r2SCAN meta-GGA gives Ba2Zn3Al [Cm] a nearest neighbours (Zn–Al) of 2.60 Å, a nearest neighbours (Zn–Zn) of 2.63 Å and a nearest neighbours (Ba–Zn) of 3.40 Å. HSE06 hybrid DFT predicts that MgPdF6 [R-3] has a calculated least direct gap of 4.22 eV and a calculated band gap with spin-orbit coupling of 4.22 eV.